DFT results

* gaseous HfH(vinyl)3, name: hydridotrivinylhafnium: ωB97X-D3(BJ) distance from central Hf to ligand H 1.892 Å, distance from central Hf to ligand C 2.176 Å, angle subtended at Hf by two C atoms 105 deg, C–Hf–H valence angle 114 deg
* gas-phase reaction HfCp2Cl2 + SiH(NH2)3 → HfHCpCl2 + Si(NH2)3(cyclo[CHCHCHCHCH]), second reactant: a molecular model of a hydride on nitride; surface modeled: silicon nitride: ωB97X-D3(BJ) new Hf–H bond length in the first product 1.83 Å, first-product Mayer bond order for the newly created Hf–H bond 0.97, Hirshfeld charge of Hf in the first product 0.54 e, length of the newly formed Si–C bond in the second product 1.91 Å, Mayer's bond order for the new silicon-carbon bond in the second-listed product 0.92, q<sub>Hirshfeld</sub>(Si) in product 2 0.45 e
* gaseous HfHF3, name: trifluorohydridohafnium: ωB97X-D3(BJ) Hf–H distance 1.843 Å, distance from central Hf to ligand F 1.900 Å, angle subtended at Hf by two F atoms 112 deg, F–Hf–H valence angle 107 deg
* vapor-phase conversion of HfCl<sub>4</sub> and Si<sub>2</sub>H<sub>6</sub> into HfHCl<sub>3</sub> and SiH<sub>3</sub>SiH<sub>2</sub>Cl by exchange of ligands: ωB97X-D3(BJ) new Hf–H bond length in the first product 1.83 Å, first-product Mayer bond order for the newly created Hf–H bond 0.98, Hirshfeld charge of Hf in the first product 0.66 e, length of the newly formed Si–Cl bond in the second product 2.06 Å, Mayer's bond order for the new silicon-chlorine bond in the second-listed product 1.11, Hirshfeld partial charge on Si at the reaction center of the second product 0.25 e
* gas-phase reaction Hf(N(CH3)2)4 + SiH(NH2)3 → HfH(N(CH3)2)3 + Si(NH2)3(N(CH3)2), second reactant: a molecular model of a hydride on nitride; surface modeled: silicon nitride: ωB97X-D3(BJ) new Hf–H bond length in the first product 1.90 Å, first-product Mayer bond order for the newly created Hf–H bond 0.98, Hirshfeld charge of Hf in the first product 0.61 e, length of the newly formed Si–N bond in the second product 1.72 Å, Mayer's bond order for the new silicon-nitrogen bond in the second-listed product 1.11, q<sub>Hirshfeld</sub>(Si) in product 2 0.47 e
* gaseous HfHCl3⁻, doublet, anion of: trichlorohydridohafnium: ωB97X-D3(BJ) Hf–H distance 1.884 Å, distance from central Hf to ligand Cl 2.422 Å, smallest chlorine–hafnium–chlorine angle 101 deg, ∠(Cl–Hf–Cl)_max 142 deg, minimum Cl-Hf-H angle 93 deg, ∠(Cl–Hf–H)_max 133 deg
* gas-phase reaction HfCl4 + SiH(NH2)3 → HfHCl3 + SiCl(NH2)3, second reactant: a molecular model of a hydride on nitride; surface modeled: silicon nitride: ωB97X-D3(BJ) new Hf–H bond length in the first product 1.83 Å, first-product Mayer bond order for the newly created Hf–H bond 0.98, Hirshfeld charge of Hf in the first product 0.66 e, length of the newly formed Si–Cl bond in the second product 2.07 Å, Mayer's bond order for the new silicon-chlorine bond in the second-listed product 1.10, q<sub>Hirshfeld</sub>(Si) in product 2 0.44 e
* gas-phase reaction Hf(CH3)2Cp2 + SiH(NH2)3 → HfH(CH3)Cp2 + Si(CH3)(NH2)3, second reactant: a molecular model of a hydride on nitride; surface modeled: silicon nitride: ωB97X-D3(BJ) new Hf–H bond length in the first product 1.86 Å, first-product Mayer bond order for the newly created Hf–H bond 0.96, Hirshfeld charge of Hf in the first product 0.47 e, length of the newly formed Si–C bond in the second product 1.87 Å, Mayer's bond order for the new silicon-carbon bond in the second-listed product 1.12, q<sub>Hirshfeld</sub>(Si) in product 2 0.45 e
* gaseous HfH(NMe2)2, name: bis(dimethylamido)hydridohafnium: ωB97X-D3(BJ) distance from central Hf to ligand H 1.899 Å, distance from central Hf to ligand N 2.019 Å, H–Hf–N valence angle 119 deg, angle subtended at Hf by two N atoms 122 deg
* vapor-phase conversion of HfF<sub>4</sub> and BH<sub>3</sub> into HfHF<sub>3</sub> and BH<sub>2</sub>F by exchange of ligands: ωB97X-D3(BJ) new Hf–H bond length in the first product 1.85 Å, first-product Mayer bond order for the newly created Hf–H bond 0.97, Hirshfeld charge of Hf in the first product 0.96 e, length of the newly formed B–F bond in the second product 1.32 Å, Mayer's bond order for the new boron-fluorine bond in the second-listed product 1.21, q<sub>Hirshfeld</sub>(B) in product 2 0.26 e